First-principles data

HSE06 with spin–orbit coupling predicts that the Zn0.9375Hg0.0625Se/MgS heterojunction, strained to GaAs (110) has an electron barrier from the first layer into the second of 0.762 eV, a hole barrier from the first layer into the second of 1.693 eV, a computed first layer's gap of 2.078 eV and a computed second layer's gap of 4.532 eV.

r2SCAN+rVV10 with HSE06 band edges gives a V2AlC(0001) contact to TlInS2(0001) (remark: this method failed a lab check: a barrier's change between two metals on one substrate) an electron barrier of 0.28 eV and a hole barrier of 0.50 eV.

r2SCAN+rVV10 gives AlSb(110)/RbErO2(10-14) a work of separation of 0.68 J/m², a shortest distance across of 1.76 Å and an interface dipole of 2.29 eV.

r2SCAN with hybrid band edges gives a film of Hf0.9Al0.1O1.95 on GaN (remark: a learned potential made the glass) a hole barrier of 1.048 eV.

r2SCAN+rVV10 with HSE06 band edges predicts that P-6m2 WC(10-10) on P-4m2 HgCdTe2(001) [zincblende (100)] (remark: this method failed a lab check: a barrier's change between two metals on one substrate) has an electron barrier of 0.57 eV and a hole barrier of -0.14 eV.

r2SCAN+rVV10 predicts that a Sb(0001)/C54-structured TiSi2(001) stack has a work of separation of 0.94 J/m², a contact angle of 0 degrees and a spacing of 2.45 Å.

r2SCAN+rVV10 with HSE06 band edges gives Cccm SrGa2Te4(010) on R-3m SnSb2Te4(0001) a valence offset (film less substrate) of 0.40 eV and a conduction offset (film less substrate) of 1.02 eV.

r2SCAN with HSE06 band edges predicts that crystalline AlV on amorphous HfO2 with 4.5 O/nm² between them (remark: a learned potential made the glass; doubtful) has a hole barrier of 4.15 eV.

r2SCAN+rVV10 with HSE06 band edges predicts that Fm-3m Au(111) on P63/mmc InSe(0001) (remark: this method failed a lab check: a barrier's change between two metals on one substrate) has an electron barrier of -0.04 eV and a hole barrier of 1.16 eV.

r2SCAN+rVV10 gives TaB2(0001)/InSe(0001) (P63/mmc) (remark: this method failed a lab check: work of separation) a work of separation of 1.87 J/m².

r2SCAN with HSE06 band edges predicts that Ir/AlGaAs2(110) (remark: this method failed a lab check: a barrier's change between two contacts on one III–V crystal; this method failed a lab check: a barrier's change between two nitrides or other such compounds on Si or Ge) has an electron barrier of 0.75 eV and a hole barrier of 0.99 eV.

r2SCAN+rVV10 gives Ti2O3(0001)/CuBS2(103) a shortest distance across of 2.34 Å and an interface dipole of -1.23 eV.

r2SCAN+rVV10 gives Hf5Al3N(10-10)/WC(10-11) a work of separation of 3.80 J/m², a shortest distance across of 2.06 Å and a contact potential of 0.42 eV.

r2SCAN gives ScSe on ZnO(0001) an interface energy of -4.58 J/m².

r2SCAN+rVV10 with HSE06 band edges predicts that a PtP2(100)/SiGe(110) stack has a valence offset (film less substrate) of -0.58 eV and a conduction offset (film less substrate) of 0.17 eV.

r2SCAN+rVV10 gives an Ir(111)/La2SiO5(100) stack a spacing of 2.22 Å.

r2SCAN with HSE06 band edges predicts that Sc2Pt/AlAs(110) (remark: this method failed its lab check) has an electron barrier of 0.51 eV and a hole barrier of 1.49 eV.

r2SCAN+rVV10 gives Rh2P(100)/CoPt(001) a work of separation of 5.56 J/m², a shortest distance across of 2.57 Å and a contact potential of 0.32 eV.

r2SCAN+rVV10 gives trigonal Si3N4(10-10)/KYS2(10-14) a work of separation of 1.11 J/m², a shortest distance across of 2.11 Å and an interface dipole of 0.93 eV.

r2SCAN+rVV10 with HSE06 band edges gives a RbAu(110)/cubic SrZrO3(110) stack a valence offset (film less substrate) of 2.98 eV and a conduction offset (film less substrate) of -1.69 eV.

r2SCAN with HSE06 band edges predicts that TaRu on β-Ga2O3(001) (remark: this method failed its lab check) has an electron barrier of 0.28 eV and a hole barrier of 3.91 eV.

r2SCAN+rVV10 with HSE06 band edges gives an InP(111)B/RuAl2(001) stack a valence offset (film less substrate) of -0.74 eV and a conduction offset (film less substrate) of 0.05 eV.

r2SCAN predicts that Pt2Sn3/Ge(111) has an interface energy of 0.65 J/m².

r2SCAN+rVV10 with HSE06 band edges gives Fd-3m PrMg2(100) on I4/mmm BaO2(001) (remark: this method failed a lab check: a barrier's change between two metals on one substrate; 4f levels left out) an electron barrier of 0.72 eV and a hole barrier of 3.13 eV.